First-principles data

In4AuCo (space group #123) by r²SCAN (remark: without LO-TO splitting) => maximum zone-center phonon frequency (no LO-TO splitting) 194 cm-1
SrPb2Bi (space group P4/mmm), -0.8% biaxial strain in the (110) plane by PET-OMat-S (machine-learned potential) (remark: without LO-TO splitting) => maximum zone-center phonon frequency (no LO-TO splitting) 116 cm-1
Cu3Ir2Pt (space group #187) by HSE (remark: without LO-TO splitting) => maximum zone-center phonon frequency (no LO-TO splitting) 228 cm-1
hcp Au (space group #194), uniaxially strained by -0.5% along [11-20] by SevenNet-0 (machine-learned potential) (remark: without LO-TO splitting) => maximum zone-center phonon frequency (no LO-TO splitting) 109 cm-1
GaPdAg (space group #187), constrained to the MgPdGa lattice by HSE (remark: without LO-TO splitting) => maximum zone-center phonon frequency (no LO-TO splitting) 192 cm-1
PtPd5GeSi2 (space group Amm2) by MACE-MPA-0 (machine-learned potential) (remark: without LO-TO splitting) => maximum zone-center phonon frequency (no LO-TO splitting) 372 cm-1
Ga3B4Sb7 (space group #160) by PET-OMat-S (machine-learned potential) (remark: without LO-TO splitting) => maximum zone-center phonon frequency (no LO-TO splitting) 551 cm-1
Ni3AgN (space group Pm-3m), -3% biaxial strain in the (001) plane by HSE (remark: without LO-TO splitting) => maximum zone-center phonon frequency (no LO-TO splitting) 705 cm-1
HgZn3Se4 (space group P-43m) by r²SCAN (remark: without LO-TO splitting) => maximum zone-center phonon frequency (no LO-TO splitting) 206 cm-1
AuLaO3 (space group #167) by SevenNet-l3i5 (machine-learned potential) (remark: without LO-TO splitting) => maximum zone-center phonon frequency (no LO-TO splitting) 449 cm-1
AlB6N4P3 (space group R3m), +3% biaxial strain in the (0001) plane by GGA-PBEsol (remark: without LO-TO splitting) => maximum zone-center phonon frequency (no LO-TO splitting) 1133 cm-1
CdPbSrO2ICl (space group #8) by r²SCAN (remark: without LO-TO splitting) => maximum zone-center phonon frequency (no LO-TO splitting) 511 cm-1
TaAsO5 (space group #129) by r²SCAN (remark: without LO-TO splitting) => maximum zone-center phonon frequency (no LO-TO splitting) 1017 cm-1
InCuPtTi (space group #216), constrained to the TiNiCuIn lattice by PET-OMat-S (machine-learned potential) (remark: without LO-TO splitting) => maximum zone-center phonon frequency (no LO-TO splitting) 239 cm-1
Co2CaO6 (space group #162), uniaxially strained by +0.75% along [11-20] by r²SCAN (remark: doubtful: the cells may differ in a second way, such as a distortion that only some of them made, so their differences needn't come from the stated change; without LO-TO splitting) => maximum zone-center phonon frequency (no LO-TO splitting) 685 cm-1
Al2In4AsPSb4 (space group #5), at 3 gigapascals by HSE (remark: without LO-TO splitting) => maximum zone-center phonon frequency (no LO-TO splitting) 371 cm-1